When Fe5Si3 in Cmmm is calculated with r2SCAN meta-GGA, the density is 7.25 g/cm^3, the E_coh per atom is 4.87 eV atom⁻¹ and the total DOS at the Fermi energy is 0.239 per eV per atom. In the lab, Fe5Si3 (Mn5Si3 type, P63/mcm) shows a density of 6.46 g/cm³.
We ran r2SCAN meta-GGA on Ag15Pd2Ir15S32 in P2/m and found that its density is 7.62 g/cm^3, its energy above the convex hull of competing phases is 21 meV atom⁻¹ and its E_coh per atom is 4.33 eV atom⁻¹.
When MnNiSi in F-43m is calculated with r2SCAN meta-GGA, the density is 5.81 g/cm^3, the energy above the convex hull of competing phases is 200 meV atom⁻¹, the E_coh per atom is 4.50 eV atom⁻¹ and the total DOS at the Fermi energy is 0.44 per eV per atom.
When CsSeS3 in P1 is calculated with r²SCAN+rVV10, the density is 3.23 g/cm^3, the energy above the convex hull of competing phases is 34 meV atom⁻¹ and the E_coh per atom is 3.04 eV atom⁻¹.
We ran r2SCAN meta-GGA on Hf10TaNbSi20As4 in P-1 and found that its density is 8.20 g/cm^3, its energy above the convex hull of competing phases is 34 meV atom⁻¹, its E_coh per atom is 5.67 eV atom⁻¹ and its total DOS at the Fermi energy is 0.18 per eV per atom.
When Nb5C4H in I4/m is calculated with r2SCAN meta-GGA, the density is 7.68 g/cm^3, the energy above the convex hull of competing phases is 10 meV atom⁻¹, the E_coh per atom is 7.13 eV atom⁻¹ and the total DOS at the Fermi energy is 0.30 per eV per atom.
When FeCoP in F-43m is calculated with r2SCAN meta-GGA, the density is 6.39 g/cm^3, the energy above the convex hull of competing phases is 143 meV atom⁻¹, the E_coh per atom is 4.55 eV atom⁻¹ and the total DOS at the Fermi energy is 0.25 per eV per atom.
We ran r²SCAN+D4 on Sb3AsTe2 in P-3m1 and found that its density is 6.31 g/cm^3, its energy above the convex hull of competing phases is 45 meV atom⁻¹ and its total DOS at the Fermi energy is 0.06 per eV per atom.